GGA-PBEsol predicts that monoclinic ordered In$_{0.6}$Al$_{0.4}$P (space group C2/m, no. 12) has a cell length a of 12.46 Å, a unit-cell parameter b of 3.725 Å, a c-axis lattice parameter of 9.244 Å, a crystal density of 4.950 g cm⁻³, a nearest-neighbor distance averaged over all atoms of 2.581 Å and a conventional unit cell angle β of 120.1 degrees.

rMGGAC gives F incorporated on the N sublattice in δ′-NbN (space group P6$_3$/mmc, no. 194) (25% F substitution) a DOS within ~0.4 eV of E$_F$ of 0.512 states/eV per atom.

r²SCAN+D4 predicts that Ca incorporated on the Mg sublattice (site 2 of 2) in orthorhombic MgS (space group Pmmn, no. 59) (1 out of 24) has a theoretical widest band gap in the vicinity of the Fermi level of 3.939 eV and a theoretical ε(lowest unoccupied) − ε(highest occupied) of 3.939 eV.

HSE predicts that Cl incorporated on the N sublattice in wurtzite AlN (space group P6$_3$mc, no. 186) (1 out of 36) has an energy of substitution of 8.73 eV.

SevenNet-l3i5 (machine-learned potential) gives a neutral Hf-on-Ta antisite defect (site 2 of 5) in monoclinic HfTa$_7$C$_8$ (space group P2/m, no. 10) (pure-element reservoirs, 32-atom supercell) a formation enthalpy of -1.11 eV.

HSE gives orthorhombic Ti$_2$Al(010) (space group Pnma, no. 62) (d$_{slab}$ = 9.0 Å) a theoretical VBM–CBM gap of 0.00 eV.

AM05 gives orthorhombic Ba$_6$Au$_3$AsP$_2$ (space group Immm, no. 71) (remark: doubtful) a CBM effective mass of 0.13 mₑ.

HSE predicts that Bi incorporated on the Ti sublattice in MoSi2-type Ti$_2$Pd (space group I4/mmm, no. 139) (10% Bi substitution) has a DOS within ~0.4 eV of E$_F$ of 0.501 states/eV per atom.

GGA-PBEsol predicts that the neutral Al vacancy (site 1 of 2) in rhombohedral BaPtAl$_2$ (space group R3m, no. 160) (32-atom supercell) has a DOS within ~0.4 eV of E$_F$ of 0.662 states/eV per atom.

HSE predicts that a neutral Rh-on-Al antisite in Hf3Rh2PdAl3 (space group P31m) (27-atom cell) has a DOS within ~0.4 eV of E$_F$ of 0.446 states/eV per atom.

r²SCAN+rVV10 predicts that trigonal LiCrSe$_2$(10-10) (space group P-3m1, no. 164) (d$_{slab}$ = 9.5 Å) has a magnetic moment per atom of 0.75 Bohr magnetons per atom.

GGA-PBEsol predicts that trigonal RbGaPH(11-20) (space group P3m1, no. 156) (d$_{slab}$ = 7.9 Å) has a surface energy per unit area of 0.44 J/m².